formula	symmetry	system	theory	remark	formation enthalpy [eV]
MgLa6In	Cm	neutral vacant La site (site 5 of 6), pure-element reservoirs, 24-atom supercell	PBE	-	1.37
GeSi4	Imma	neutral Si-on-Ge antisite, 30-atom supercell, Ge-rich conditions	PBE	-	-0.09
hexagonal BaTiO3	P63/mmc	neutral O vacancy (site 2 of 2), 30-atom cell, from the pure elements	PBE	-	4.69
CrB	Cmcm	neutral H interstitial, 24-atom cell, Cr-rich	r2SCAN	-	1.20
NbWSTe3	P3m1	neutral W-on-Te antisite (site 1 of 3), pure-element reservoirs, 24-atom supercell	PET-OMAD-S (machine-learned potential)	doubtful: it includes the strain energy of another functional's geometry	3.94
InGaPAs	C222	neutral In vacancy, under -2.4% of biaxial strain in the (110) plane (on the ordered crystal's own axes), 32-atom cell, from the pure elements	r2SCAN	doubtful: it includes the strain energy of another functional's geometry	4.09
Hf3ZrS8	P-3m1	neutral vacant S site (site 2 of 4), pure-element reservoirs, 36-atom supercell	rVV10	-	3.61
Cs2HF	R-3m	neutral vacant Cs site, pure-element reservoirs, 28-atom supercell	PET-OMat-S (machine-learned potential)	-	1.94
Ga3Al3AsSb5	P1	neutral As-on-Ga antisite (next to 1 As and 3 Sb), 24-atom cell, from the pure elements	r2SCAN+D3(BJ)-ATM	doubtful	1.68
MgCr2O4	Fd-3m	neutral Cr-on-Mg antisite, 28-atom cell, from the pure elements	PBE	not the ground state	3.50
kochkarite (PbBi4Te7)	-	neutral Bi-on-Te antisite (site 3 of 4), pure-element reservoirs, 36-atom supercell	LDA	doubtful: it includes the strain energy of another functional's geometry	0.83
Hf2ZrTiO8	I-4	neutral vacant Hf site (4-fold site), pure-element reservoirs, 24-atom supercell	PET-OMat-S (machine-learned potential)	-	16.14
CsNaH2O2	Pm	neutral O vacancy (6-fold site), 48-atom cell, from the pure elements	MS2	doubtful: it includes the strain energy of another functional's geometry	3.46
YSc6InN8	Cmmm	neutral vacant N site (next to 1 In, 4 Sc and 1 Y), pure-element reservoirs, 32-atom supercell	r2SCAN	doubtful: it includes the strain energy of another functional's geometry	3.23
Ge2Si	C2/m	neutral vacant Ge site (site 3 of 4), 36-atom supercell, Si-rich conditions	PBE	-	2.50
CaCH2O3Cl	C2/m	neutral vacant Ca site, pure-element reservoirs, 32-atom supercell	PET-OMAD-S+D3(BJ) (machine-learned potential)	-	8.34